Simulation summary

4H-silicon carbide [P6_3mc], nearest-neighbor Ga_Si–N_C pair, ground-state configuration in each charge state; r2SCAN (remark: not checked against measurements); lowest principal value of the elastic dipole (positive if it expands the crystal) (charge 0): 1.9 eV; middle principal value of the elastic dipole (positive if it expands the crystal) (charge 0): 1.9 eV; highest principal value of the elastic dipole (positive if it expands the crystal) (charge 0): 2.2 eV
silicon (Si), nearest-neighbor Pt_Si–H_i pair, ground-state configuration in each charge state; r2SCAN (remark: the spin is unsure); lowest principal value of the elastic dipole (positive if it expands the crystal) (charge -1, Fermi level at the valence band top): -7.5 eV; middle principal value of the elastic dipole (positive if it expands the crystal) (charge -1, Fermi level at the valence band top): 1.0 eV; highest principal value of the elastic dipole (positive if it expands the crystal) (charge -1, Fermi level at the valence band top): 8.1 eV
gallium(III) nitride (GaN), nearest-neighbor Li_Ga–H_i pair, ground-state configuration in each charge state; HSEsol (remark: not checked against measurements); lowest principal value of the elastic dipole (positive if it expands the crystal) (charge 0): 3.7 eV; middle principal value of the elastic dipole (positive if it expands the crystal) (charge 0): 6.5 eV; highest principal value of the elastic dipole (positive if it expands the crystal) (charge 0): 7.4 eV
gallium(III) arsenide (GaAs), nearest-neighbor Ga_As–S_As pair, ground-state configuration in each charge state; DD-r²SCAN; lowest principal value of the elastic dipole (positive if it expands the crystal) (charge 0): -3.3 eV; middle principal value of the elastic dipole (positive if it expands the crystal) (charge 0): 2.4 eV; highest principal value of the elastic dipole (positive if it expands the crystal) (charge 0): 3.0 eV
aluminum nitride (AlN), nearest-neighbor Mg_Al–S_N pair, ground-state configuration in each charge state; DD-r²SCAN (remark: not checked against measurements); lowest principal value of the elastic dipole (positive if it expands the crystal) (charge +1, Fermi level at the valence band top): 19.4 eV; middle principal value of the elastic dipole (positive if it expands the crystal) (charge +1, Fermi level at the valence band top): 22.9 eV; highest principal value of the elastic dipole (positive if it expands the crystal) (charge +1, Fermi level at the valence band top): 24.7 eV
low quartz (silicon dioxide), nearest-neighbor C_O–P_Si pair, ground-state configuration in each charge state; r2SCAN (remark: the supercell may bias an open shell's anisotropy; not checked against measurements); lowest principal value of the elastic dipole (positive if it expands the crystal) (charge 0): -2.1 eV; middle principal value of the elastic dipole (positive if it expands the crystal) (charge 0): -0.7 eV; highest principal value of the elastic dipole (positive if it expands the crystal) (charge 0): 3.8 eV